DFT results

Boltzmann equation in the hybrid HSE06 run on Ga3CuAs2Te2 (P-4m2), temperature: 300 finished: mean lattice thermal conductivity at 300 K by the Boltzmann equation in HSE06 = 11.62 W/(m K), lattice thermal conductivity in its worst direction at 300 K by the Boltzmann equation in HSE06 = 7.25 W/(m K), ratio of the best direction's lattice thermal conductivity to the worst's at 300 K by the Boltzmann equation in HSE06 = 1.90, mean width of the phonons, as a share of their frequency, at 300 K by the Boltzmann equation in HSE06 = 0.70 %, share of the lattice thermal conductivity that is tunnelling between modes at 300 K by the Boltzmann equation in HSE06 = 1.00 %
r2SCAN meta-GGA run on Ta3SiN2 (P63/mmc) finished: root-mean-square Fermi velocity = 4.80 10⁵ m/s, plasma frequency along a = 5.04 eV, plasma frequency along b = 5.04 eV, plasma frequency along c = 3.69 eV
HSE06 hybrid DFT run on VCsO3 (Pbcm) finished: theoretical least direct gap = 4.73 eV
r2SCAN meta-GGA run on Fe3CoAl4 (P4/mmm), (110) surface finished: surface energy = 2.18 J/m²
r2SCAN meta-GGA run on Mn5PdS8 (F-43m) finished: density = 4.15 g/cm³, energy above competing phases = 36 meV/atom, cohesive energy = 3.98 eV/atom, states at Fermi level = 0.35 per eV per atom
r2SCAN meta-GGA run on Al2CS (I-42d), (112) surface (remark: may be polar) finished: surface energy = 2.19 J/m²
r²SCAN+rVV10 run on 1T-ZrSe2 (P-3m1) finished: bulk modulus = 34 GPa
HSE06 hybrid DFT run on GaSc3O6 (R-3) finished: theoretical least direct gap = 6.37 eV